First-principles data

Si dangling bond (backed by three C) with added SH near the interface of nitrided SiO2 on the polar faces of 4H-SiC, 0.7 Å into the 4H-SiC from interface 1, the Si face, (0001), of 4H-SiC against nitrided SiO2 by HSE (remark: one site in one model; the site was built around H, so may be tight; a lower structure may be missing; its depth differs with its charge; not checked against measurements) => passivation reaction energy (negative if exothermic) exchanging atoms with orthorhombic S8 and H2 molecules (Fermi level at mid-gap of 4H-SiC) -1.79 eV, passivation reaction energy (negative if exothermic) from H2S, releasing 1/2 H2 (Fermi level at mid-gap of 4H-SiC) -1.37 eV